DFT results

When the (010) surface of CrRu2 (Pnma) (6.0 Å film) is calculated with vdW-DF2 (remark: doubtful), the work function φ is 4.7 eV. When a V_{O} (q = 0) center (2-fold site) in glaserite-type K3NaMo2O8 (P-3m1) (supercell size: 42 atoms) is calculated with r2SCAN (remark: doubtful), the computed largest Eg near the Fermi energy is 2.736 eV. We ran rev-vdW-DF2 on a (100) slab of TiTa2NbC4 (I-4m2) (film thickness 8.8 Å) (remark: doubtful: it includes the strain energy of another functional's geometry) and found that its γ_surf is 2.0 J m⁻². When Hf3PtCu2Zn3 (P-62m) is calculated with PBEsol, the minimum optical phonon frequency ω_min at the Γ point (imaginary modes negative) is 91.25 cm⁻¹.